Calculated properties

According to r²SCAN+D3(BJ)-ATM+SOC, Te<sub>Sb</sub> in In<sub>2</sub>Al<sub>2</sub>As<sub>3</sub>Sb in P3m1, #156 (1/4 substitution) (remark: doubtful: it includes the strain energy of another functional's geometry) has a substitution energy E<sub>sub</sub> of 0.40 eV.
At the r2SCAN level, Cl<sub>F</sub> (2-fold site) in a sheet of PtOF<sub>2</sub> (1/16 substitution) (remark: doubtful: the cell isn't fully relaxed) shows a substitution energy E<sub>sub</sub> of 1.37 eV.
At the HSE06 level, Se substituting for P (site 2 of 2) in Hg2Ge2P3As in C2 (1 in 12) (remark: doubtful) shows a substitution energy E<sub>sub</sub> of 0.38 eV.
At the r2SCAN level, N substituting for O (site 2 of 6) in MgZnO2 in Pm (1 in 16) shows a substitution energy E<sub>sub</sub> of 5.65 eV.